Computed values

| Compound | Symmetry | System | Method | Result |
|---|---|---|---|---|
| sodium oxide | Pn-3m | in the unit cell of Ag2O | DFT (PBEsol) | computed lowest direct bandgap 0.764 eV |
| MgSnO2 | Pmn21 | - | DFT (PBEsol) | ΔH_f -1.8 eV/atom |
| Sr4V2O7 | Cmce | - | PBE+U | mean atomic volume 15 Å³/atom |
| MnP-type nickel germanide | - | - | r2SCAN meta-GGA | average DOS within approximately ±0.2 eV of the Fermi level 0.255 states/eV per atom |